Simulation summary

rev-vdW-DF2 run on surface reaction Si2H6(a) → 2 SiH3(a) on Si-terminated TaSi2 (10-12) precovered with 9.2 Cl per square nanometre, 1.53 nm² cell (remark: not checked against measurements; the surface itself rearranges; the layer rearranges into a lower form than its reference; it may split as it lands; the layer rearranges into a higher form than its reference, and a lower one may exist; the layer has a lower arrangement that the search missed; may include a further rebuilding of the surface; the layer is metastable) finished: ΔE_rxn (species adsorbed separately) = 1.25 eV
r²SCAN+rVV10//rev-vdW-DF2 run on reaction SiCl3CH3* → CH3* + SiCl3* on Si/Ti-terminated C54-TiSi2(131) (axes a < b < c) (remark: not checked against measurements) finished: ΔE_rxn (species adsorbed separately) = -0.90 eV
optB88-vdW//rev-vdW-DF2 run on loss of one F atom from adsorbed SiHF to the Ir(100) surface, leaving SiH* and F* (remark: not checked against measurements) finished: ΔE_rxn (species adsorbed separately) = 0.29 eV
RPBE//rev-vdW-DF2 run on dissociation of adsorbed SiH2Cl2 into adsorbed SiHCl2 and H on CO-precovered Ni/Si-terminated NiSi(111) (8.6 CO/nm²), 1.16 nm² cell (remark: not checked against measurements; the surface itself rearranges; the layer rearranges into a higher form than its reference, and a lower one may exist) finished: ΔE_rxn (species adsorbed separately) = 0.27 eV
rev-vdW-DF2 run on the reaction H2O* → OH* + H* on Ru(0001) precovered with 9.8 CO per nm², 1.02 nm² cell (remark: not checked against measurements) finished: ΔE_rxn (species adsorbed separately) = 0.04 eV
PBE0-D3(BJ) on r²SCAN+rVV10 geometries run on ZnSnO3 (amorphous), reaction Zn-O + H2O → Zn-OH + H-O of one molecule with one Zn-O bond, at one 2.06 Å bond picked as typical, with the attacked Zn bonded to 4 O, and the leaving O to 3 Zn and 1 Sn at angles of 86°, 109° and 118° to the bond (remark: the same calculation in r2SCAN+rVV10 missed its lab check on reaction energies; a learned potential made the glass; other bonds change too; the search is unsure in glasses with a metal) finished: ΔE_r with respect to the isolated gas molecule and the empty glass host (exothermic if < 0) = 0.75 eV
RPBE//rev-vdW-DF2 run on the reaction Al(CH3CH(CH2)CH3)2(MeCp)* → Al(CH3CH(CH2)CH3)(MeCp)* + CH3CH(CH2)CH3* on Al-terminated D023-ZrAl3(110) (remark: this method puts whole depositions too far uphill) finished: ΔE_rxn (species adsorbed separately) = -0.86 eV
RPBE//rev-vdW-DF2 run on reaction Hf(NH2)(Cp)* → Hf(Cp)* + NH2* on Hf/N-terminated HfN(100) (remark: this method puts whole depositions too far uphill) finished: ΔE_rxn (species adsorbed separately) = 0.83 eV
r²SCAN+rVV10 run on clean Ge(001)-(2×1), reaction SnCl2(g) → SnCl2* (addition to dangling bonds; the Sn atom bridges the two sites) at neighbouring atoms of two dimers in one row (bare Ge and bare Ge), 2.56 nm² cell (remark: not checked against measurements; other bonds change too) finished: reaction energy ΔE, separated reactants → product = -2.12 eV
PBE0-D3(BJ) on r²SCAN+rVV10 geometries run on La2O3 (amorphous), reaction La-O + H2O → La-OH + H-O of one molecule with one La-O bond, at one 2.45 Å bond picked for a low transition state, with the attacked La bonded to 6 O, and the leaving O to 4 La at angles of 91°, 102° and 152° to the bond (remark: the same calculation in r2SCAN+rVV10 missed its lab check on reaction energies; a learned potential made the glass; other bonds change too; the search is unsure in glasses with a metal; the attacked bond doesn't fully break) finished: ΔE_r with respect to the isolated gas molecule and the empty glass host (exothermic if < 0) = -1.61 eV
r²SCAN+rVV10//rev-vdW-DF2 run on the reaction CH3NC(CH3)NC* + O* → CH2NC(CH3)NC* + OH* on Co(0001) (remark: not checked against measurements) finished: ΔE_rxn (species adsorbed separately) = -0.11 eV
optB88-vdW//rev-vdW-DF2 run on Al(CH3)3* ⟶ Al(CH3)2* + CH3* on Al/Ni-terminated NiAl(110) with a prior CH3 areal density of 7.5 per nm², 0.94 nm² cell (remark: this method puts whole depositions too far uphill; the layer rearranges into a higher form than its reference, and a lower one may exist; an adsorbed state may be short-lived; the layer rearranges into a lower form than its reference; the layer has a lower arrangement that the search missed) finished: ΔE_rxn (species adsorbed separately) = 0.38 eV
HSE06-D3(BJ)//r²SCAN+rVV10 with a ωB97M-V cluster correction run on α-cristobalite SiO2(101) at a hydroxyl coverage of 4.9 nm⁻² (one OH per silanol Si), reaction O-SiMe(NMe2)2* + H2O → O-SiMe(NMe2)(OH)* + HNMe2 (co-reactant's ligand exchange; following O-H* + SiMe(NMe2)3 → O-SiMe(NMe2)2* + HNMe2; the grafted Si is bonded to one O of the surface), 1.63 nm² cell (remark: not checked against measurements; the by-product is still bonded) finished: pre-desorption reaction energy E_rxn (vs. separated reactants) = 0.17 eV
HSE06-D3(BJ)//r²SCAN+rVV10 run on Si0.5Ge0.5(100)-2×1 with one F saturating the dangling bond of each dimer atom, etch step (*Ge)(*Si)GeF2 + H(g) → (*Si)GeHF2 + *Ge• (H• breaking the Ge-Ge back bond; once the site has reacted with 1 F2), at a site with one Ge that starts bonded to F at 1.72, F at 1.78, Si at 2.40 and Ge at 2.43 Å, whose 2.43 Å bond breaks, 1.22 nm² cell (remark: not checked against measurements; one random arrangement of the alloy) finished: ΔE (separated reactants → product) = -0.97 eV, reaction energy from separated reactants to product at the most favorable site found = -1.20 eV
optB88-vdW//rev-vdW-DF2 run on the reaction C2H2* → CHC* + H* on Rh(100) (remark: not checked against measurements) finished: ΔE_rxn (species adsorbed separately) = 0.17 eV
r²SCAN on r²SCAN+rVV10 geometries run on CaMgSi2O6 (amorphous), reaction Si-O + NH3 → Si-NH2 + H-O of one molecule with one Si-O bond, at one 1.68 Å bond picked as typical, with the attacked Si bonded to 4 O, and the leaving O to 2 Si and 1 Mg at angles of 96° and 126° to the bond (remark: the same calculation in r2SCAN+rVV10 missed its lab check on reaction energies; a learned potential made the glass; other bonds change too; the search is unsure in glasses with a metal; includes a lasting rearrangement of the glass) finished: ΔE_r with respect to the isolated gas molecule and the empty glass host (exothermic if < 0) = 1.46 eV